With transition-state theory on RPBE with PBEsol's prefactor, we obtain for a single Ru adatom at a close-packed step of Nb(110) (remark: the same calculation in r2SCAN+rVV10 missed its lab check on barriers; the adatom is metastable, as it's lower once it enters or rearranges the surface; the slab's magnetism may be an artefact) a terrace hopping rate per path at 25 °C of 100000 s⁻¹, a terrace hopping rate per path at 100 °C of 2.8e+06 s⁻¹, a terrace hopping rate per path at 250 °C of 1.2e+08 s⁻¹ and a terrace hopping rate per path at 400 °C of 1e+09 s⁻¹.
With transition-state theory on RPBE with r2SCAN+rVV10's prefactor, we obtain for a single Mg adatom at a close-packed step of Ir(100) (remark: the same calculation in r2SCAN+rVV10 missed its lab check on barriers) a terrace hopping rate per path at 25 °C of 510 s⁻¹, a terrace hopping rate per path at 100 °C of 52000 s⁻¹, a terrace hopping rate per path at 250 °C of 1e+07 s⁻¹ and a terrace hopping rate per path at 400 °C of 1.9e+08 s⁻¹.